formula & symmetry & system & method & remark & result \\
\hline
bare Al(111) & - & C atom (bonded to 3 H and N; one of 4 alike) of intact adsorbed SiMe2(NMe2)2, coverage 0.91 per nm² & r2SCAN ΔSCF on r2SCAN+rVV10 geometries & its lab check passed, but had no case like this; the hole is probably overscreened in this small cell & C 1s core-level binding energy relative to E$_{F}$ (calibrated against one experimental peak) 286.43 eV \\
H_i near the SiO$_{2}$/Si$_{0.75}$Ge$_{0.25}$(110) interface, Si$_{0.75}$Ge$_{0.25}$ strained to Si & - & distance from interface 2 9.4 Å into Si$_{0.75}$Ge$_{0.25}$, charge +1 structure bonded to 1 Ge + 1 Si, charge -1 structure bonded to 1 Si & HSE06 & one site in one model; shallow levels aren't counted; includes a wider rearrangement of the stack; its depth differs with its charge & equilibrium trap charge state with the Fermi level at E$_{v}$ of Si$_{0.75}$Ge$_{0.25}$ 1 e; stable charge q at the Si$_{0.75}$Ge$_{0.25}$ conduction-band edge Fermi level position -1 e \\
α-cristobalite SiO2(101) with 4.9 single silanols per nm² & - & band of the O-H stretch of weakly hydrogen-bonded OH bonded to Si (one mode per cell) at the reacting site before the step O-HfCl3* + tBuOH → O-HfCl2(OtBu)* + HCl (earlier: HfCl4 binds at O-H and loses Cl as HCl), 1.6 nm² cell & r2SCAN+rVV10 & such values missed their lab check in r2SCAN+rVV10 & harmonic frequency ω 3783 1/cm; harmonic vibrational frequency upon H-to-D isotopic substitution 2756 1/cm \\
gas-phase reaction Ru(C6H6) + Si(OH)(NH2)3 → RuH(OSi(NH2)3)(C6H6) & - & second reactant: a molecular model of a silanol on nitride; surface modeled: silicon nitride & ωB97X-D3(BJ) & the new group bends back onto the metal, which a surface may not allow & Hirshfeld charge of the ruthenium atom in the product 0.36 e \\
layered hexagonal (held flat) GaN with In on 8.33% of the cation sites & - & clamped to the wurtzite phase's (0001) plane at -1% biaxial strain, one quasi-random Ga44In4N48 cell & LDA & the same calculation in HSE06 missed its lab check & theoretical energy gap (counting any defect levels) 2.09 eV \\
β-phase Si$_{3}$N$_{4}$(0001), clean and reconstructed & - & one impact of a neutral 25 eV O atom, perpendicular impact on a slab at 0 K, lateral offsets of 1.78 Å from N lying 0.8 Å below the uppermost host atom and 0.46 Å from Si lying 1.9 Å below it, depth negative above that atom & r2SCAN molecular dynamics & one trajectory, not a mean & ΔE$_{pot}$(t = 24.7 fs) 8.53 eV; ΔE$_{pot}$(t = 32.2 fs) 9.64 eV; ΔE$_{pot}$(t = 48.3 fs) 14.12 eV; ΔE$_{pot}$(t = 71.8 fs) 13.01 eV; ΔE$_{pot}$(t = 122.4 fs) 8.48 eV; ΔE$_{pot}$(t = 185.6 fs) 6.07 eV \\
amorphous 3:1:1 indium-gallium-zinc oxide & - & H atom (of a hydroxyl; nearest O at 0.975 and 1.89 Å; its O has Zn at 1.97 Å (which has 4 O), In at 2.17 Å (6 O), In at 2.60 Å (6 O)) at interstitial H (charge -1; as a hydroxyl; nearest metals Zn at 2.4 Å, In at 2.6 Å, Ga at 2.6 Å, In at 2.7 Å and In at 2.9 Å) & r2SCAN & such values missed their lab check, which had only other elements; a learned potential made the glass; metals trap two of the electrons, and in HSE06 such forms are almost never as stable as charge +1; includes a lasting rearrangement of the glass & ²H quadrupolar coupling constant (C_Q) 0.261 MHz; quadrupolar asymmetry parameter η$_{Q}$ 0.04 \\
BP (F-43m) with Si on 6.25% of the P sites (2.7×10²¹ cm⁻³) & - & periodic array of neutral dopants, at the undoped r2SCAN lattice, no spin-orbit coupling & LAK on r2SCAN geometries & the same calculation in HSE06 missed its lab check & theoretical ΔE$_{g}$ on doping (host-like band edges) -0.141 eV \\
adsorbate-free Cu (110) facet & - & Mo atom (in ClMoO2; bonded to 2 O and Cl, and to 2 Cu of the surface) of the adsorbed product of the step MoO2Cl2 → MoO2Cl* + Cl*, θ = 0.93 nm⁻² & PBEsol ΔSCF on r2SCAN+rVV10 geometries & its lab check passed, but had no case like this; not fully relaxed in its magnetic state; its calibration, in a metal, may not carry over; the product may have lower forms; less sure for a transition metal in a compound & Mo 3d5/2 core-level binding energy relative to E$_{F}$ (calibrated against one experimental peak) 228.93 eV \\
one Pd atom replacing one Al atom 2.3 Å under the Al-terminated (001) face of theta-phase CuAl$_{2}$ & - & - & RPBE on rescaled rev-vdW-DF2 geometries & the same calculation in rev-vdW-DF2 missed its lab check on pure metals & formation energy of substitutional Pd on the Al site (referenced to the elemental solids) -0.82 eV; segregation energy ΔE$_{seg}$ referenced to a like site 4.7 Å beneath the surface (negative values favour this site) -0.01 eV \\
MoO2(acac)2 adsorbed on Mo(321) & - & acac: acetylacetonate & detailed balance with unit sticking on RPBE//rev-vdW-DF2 & the same calculation in rev-vdW-DF2 missed its lab check on binding energies; some starts fell apart, so it may be short-lived & log10 of the desorption rate constant in s⁻¹ at 200 °C -16.8; log10 of the desorption rate constant in s⁻¹ at 300 °C -10.0; log10 of the desorption rate constant in s⁻¹ at 400 °C -5.3 \\
IrSi & Pnma & free-standing 3.14 nm thick (001) film, 40 atomic layers, both faces Si-terminated and cut 0.89 Å above the next Ir layer, 300 K, current along [010], by projection on atomic spheres & r2SCAN & - & proportion of the total ballistic conductance G$_{bal}$ in atomic plane 1 from the top (a plane of silicon) 1.1 %; proportion of the total ballistic conductance G$_{bal}$ in atomic plane 2 from the top (a plane of iridium) 3.7 %; proportion of the total ballistic conductance G$_{bal}$ in atomic plane 3 from the top (a plane of iridium) 7.1 %; proportion of the total ballistic conductance G$_{bal}$ in atomic plane 4 from the top (a plane of silicon) 0.6 %; proportion of the total ballistic conductance G$_{bal}$ in atomic plane 5 from the top (a plane of silicon) 0.5 %; proportion of the total ballistic conductance G$_{bal}$ in atomic plane 6 from the top (a plane of iridium) 3.4 % \\
Ti(0001) surface, no adsorbates or surface termination groups & - & reaction AlMe3 → AlMe2* + Me* (dissociative adsorption), 1.19 nm² surface cell & RPBE//r2SCAN+rVV10 & r2SCAN+rVV10 missed its lab check on barriers; its electronic state is in doubt; r2SCAN+rVV10's magnetism here may be an artefact & forward reaction barrier from the adsorbed state 0.05 eV; apparent activation energy (TS relative to the separated reactants) -0.97 eV \\
reactant complex (RC) for the abstraction RuH$_{2}$(PF$_{3}$)$_{4}$(g) + CH$_{3}$(g) → RuH(PF$_{3}$)$_{4}$(g) + CH$_{4}$(g) & - & multiplicity = 2 & ωB97X-D3(BJ) & - & length of the Ru–H bond that is cleaved in the reaction 1.63 Å; Ru–H Mayer BO (bond cleaved in the reaction) 0.77; carbon–hydrogen distance for the bond that the reaction forms 2.64 Å; C-H MBO (bond formed on reaction) 0.02 \\
substrate-free graphene & - & one impact of a neutral 25 eV F atom, 0 K slab, normal-incidence trajectory whose line lies 1.10 Å and 1.11 Å from two C atoms at the top, taken at the projectile's force maximum & r2SCAN & not checked against measurements; one trajectory, not a mean & E$_{pot}$ relative to the resting slab plus the isolated projectile 12.71 eV \\
ferroelectric Pca2_1 HfO$_{2}$(001) film sandwiched between Ti-terminated TiN(111) electrodes under short-circuit conditions & - & film of 10 cation layers, rocksalt TiN strained to the film lattice, monodomain with sharp interfaces, P relative to cubic fluorite, layers numbered from one interface to the other in the direction of P & r2SCAN+rVV10 & not checked against measurements & out-of-plane component of the cation–anion relative polar displacement for cation layer 8 0.29 Å; out-of-plane component of the cation–anion relative polar displacement for cation layer 9 0.29 Å \\